First-principles data

At the SevenNet-l3i5 (machine-learned potential) level, Na$_2$MgCl$_4$ (No. 55) shows a mean atomic volume of 23 Å³ per atom.
According to MACE-MPA-0 (machine-learned potential), GaAlAsSb (P3m1) has a mean atomic volume of 26 Å³ per atom.